First-principles data

Au1 H5 K3 in I4/mcm by PBEsol => magnetic moment 0.00 μB per atom